DFT results

Q: What does GGA-PBE give for the (010) surface of TiIrO4 [Cmmm] (13.0 Å film)?
A: The theoretical band-gap energy is 0.0 eV.

Q: What does PW91 give for substitutional Al on the Ge site (Al_Ge) in GeSnO4 [Cmmm, No. 65] (1/4 substitution) (remark: doubtful: it includes the strain energy of another functional's geometry)?
A: The energy of substitution is -2.6 eV.

Q: What does LDA give for CV2 [P-3m1, No. 164]?
A: The density of states N(E) averaged over approximately E_F ± 0.2 eV is 0.594 states/eV per atom and the mean Fermi velocity ⟨v_F⟩ is 2.104 10⁵ m/s.

Task: estimate the GGA-PBEsol result for the (110) surface of Sn2F3I [Cmcm] (8.1 Å film).
Answer: theoretical minimum direct energy gap 2.706 eV

Task: estimate the PW91 result for the (10-10) surface of MoTiC2 [R-3m, No. 166] (5.3 Å thick film) (remark: doubtful: it includes the strain energy of another functional's geometry).
Answer: surface energy γ 3.0 J/m^2

Task: estimate the PW91 result for the (001) surface of rock-salt TiN [Fm-3m, No. 225] (14.9 Å thick film).
Answer: density of states N(E) averaged over approximately E_F ± 0.2 eV 0.476 states/eV per atom

Q: What does LDA give for CdPbSeTe [R3m, No. 160]?
A: The elastic stiffness coefficient c33 is 80.52 GPa, the elastic stiffness coefficient c44 is 30.58 GPa and the Poisson's ratio from the Hill-averaged bulk and shear moduli is 0.317.

Task: estimate the GGA-PBE result for substitutional Ti on the Mo site (Ti_Mo) in MoWCr2N4 [P3m1, No. 156] (1/4 substitution).
Answer: energy of substitution -2.5 eV

Task: estimate the SevenNet-l3i5+D3(BJ) (machine-learned potential) result for SnSiO4 [C222_1, No. 20].
Answer: bulk modulus K 15 GPa

Task: estimate the GGA-PBEsol result for the (11-20) surface of AlIn4As5 [R3m, No. 160] (4.2 Å thick film).
Answer: electron affinity 3.7 eV

As measured, bulk GeBiSbTe4 (trigonal, R-3m) has a band gap of 0.2 eV.
Task: estimate the rev-vdW-DF2 result for a nanosheet of GeBiSbTe4 [R3m, No. 160] (layer number N = 1).
Answer: theoretical band-gap energy 0.9 eV

Experiment gives PbS (Fm-3m) an electron affinity of 4.6 eV (300 K).
Task: estimate the GGA-PBE result for the (001) surface of B1 PbS (8.9 Å thick film).
Answer: electron affinity 3.4 eV

Task: estimate the GGA-PBE result for the (101) surface of L10 NiFe [P4/mmm] (12.3 Å film).
Answer: surface energy γ 2.1 J/m^2

Task: estimate the LAK result for Al2NAs [P3m1, No. 156].
Answer: theoretical band-gap energy 0.0 eV

Q: What does HSE06@PBE give for WZnO4 [P2/c, No. 13]?
A: The theoretical minimum direct energy gap is 4.700 eV.

Task: estimate the GGA-PBE result for substitutional N on the O site (N_O) in MnO2 [P4_2nm, No. 102] (1/24 substitution).
Answer: lattice constant a 4.438 Å, cell parameter along the c axis 2.863 Å, average bond length at the dopant site (3 nearest neighbors) 1.858 Å and relative variation of the volume per atom 0.125 %